Simulation summary

Q: What does N12 give for Bi2VSbO8 in I-4?
A: The mh* (harmonic average over directions) is 1.323 mₑ.

Task: estimate the LDA result for ZrPtGe in F-43m.
Answer: frequency of the lowest Γ-point optical mode (negative values denote imaginary frequencies) 184.4 cm^-1

Task: estimate the r²SCAN+rVV10 result for monoclinic CsRbLiSb in P2₁/m.
Answer: V/N 40.2 Å³ per atom

Task: estimate the PET-OMat-S (machine-learned potential) result for Mg4AuTl in I422.
Answer: Hill shear modulus 11.34 GPa, Young's modulus (Voigt–Reuss–Hill average) 31.38 GPa, C11 63.80 GPa, C12 47.33 GPa, C13 34.61 GPa and C33 51.50 GPa

Task: estimate the vdW-DF2 result for trigonal In₂GaTe₃ in P3̄m1 (+2% (0001) biaxial strain, out-of-plane dimension fixed).
Answer: density of electronic states g(E) within roughly 0.2 eV on either side of the Fermi level 0.513 states/eV per atom and avg. in-plane stress (+ = tension) 1.148 GPa

Q: What does r²SCAN+D3(BJ) give for monoclinic LuWO₄ in P2/c ((010)-plane biaxial strain: +0.8%)?
A: The density of electronic states g(E) within roughly 0.4 eV on either side of the Fermi level is 0.407 states/eV per atom, the total energy per atom referenced to zero strain is 1.435 meV per atom and the avg. in-plane stress (+ = tension) is 2.380 GPa.

Task: estimate the r2SCAN result for tetragonal AgSc₂In in P4/mmm.
Answer: frequency of the lowest Γ-point optical mode (negative values denote imaginary frequencies) 21.86 cm^-1

Task: estimate the PBEsol result for WVSi4 in P4/nmm.
Answer: E_form -0.49 eV per atom

Q: What does HSE12s give for MgYAu2Zn2 in P-3m1?
A: The frequency of the lowest Γ-point optical mode (negative values denote imaginary frequencies) is 59.86 cm^-1.

Task: estimate the r2SCAN result for InB3N4 in Cm.
Answer: cell parameter a 9.467 Å, b-axis lattice constant 2.651 Å, cell parameter along the c axis 5.708 Å, mass density 4.870 g/cm^3, mean nearest-neighbour (NN) spacing 1.566 Å and ∠(a, c) of the conventional cell 104.6 degrees

Task: estimate the vdW-DF3-opt1 result for monoclinic NbZr₂S₃Te₃ in Cm.
Answer: E_form -1.12 eV per atom

Task: estimate the r²SCAN+rVV10 result for RuCu4Al5 in P4/mmm.
Answer: density of electronic states g(E) within roughly 0.2 eV on either side of the Fermi level 0.185 states/eV per atom